- a-Al17.1Y11.4Si9.5O61.9: r2SCAN+rVV10 (remark: a learned potential made the glass) Cahill-Pohl lower limit to the thermal conductivity at 300 K 1.1 W/mK, Cahill-Pohl minimum thermal conductivity at high temperature 1.3 W/mK, longitudinal acoustic velocity 6.24 km/s, vT 3.37 km/s
- amorphous Al79Ti21 oxide: r2SCAN+rVV10 (remark: a learned potential made the glass) Cahill-Pohl lower limit to the thermal conductivity at 300 K 1.4 W/mK, Cahill-Pohl minimum thermal conductivity at high temperature 1.8 W/mK, longitudinal acoustic velocity 7.75 km/s, vT 4.17 km/s
- amorphous In57Ga33Si10 oxide: r2SCAN+rVV10 (remark: a learned potential made the glass) Cahill-Pohl lower limit to the thermal conductivity at 300 K 0.93 W/mK, Cahill-Pohl minimum thermal conductivity at high temperature 1.0 W/mK, longitudinal acoustic velocity 4.99 km/s, vT 2.60 km/s
- a-Hf22.2Zr8.3Mg4.2O65.3: r2SCAN+rVV10 (remark: a learned potential made the glass) Cahill-Pohl lower limit to the thermal conductivity at 300 K 0.98 W/mK, Cahill-Pohl minimum thermal conductivity at high temperature 1.1 W/mK, longitudinal acoustic velocity 5.11 km/s, vT 2.68 km/s